DFT results

Crystal, Space group, System, Method, Remark, Result
Heusler Co2MnGa (110), Fm-3m, -, RPBE, on (110), "activation barrier E_a for dissociating gaseous H2S on the surface, calculated with the RPBE functional 0.00 eV"
ε1-Cu3Ge, Pmmn, (001) surface, RPBE, "on (001), next to Cu", "activation barrier E_a for dissociating gaseous H2S on the surface, calculated with the RPBE functional 0.53 eV; H2S dissociation TS energy (RPBE) 0.53 eV; DFT-RPBE energy of side-by-side H2S dissociation products -0.05 eV"
PrPd2Al (101), Pnma, -, RPBE, "on (101), with the saddle 0.37 eV below the gas", "activation barrier E_a for dissociating gaseous H2S on the surface, calculated with the RPBE functional 0.00 eV"